| Compound | Symmetry | Functional | Remark | Enthalpy of formation [eV per atom] | measured |
|---|---|---|---|---|---|
| LiN3 (lithium azide) | R-3m, no. 166 | RPA@r2SCAN | doubtful: it includes the strain energy of another functional's geometry | 0.00 | LiN3 (C2/m): formation enthalpy = 10.8 kJ/mol (298 K) |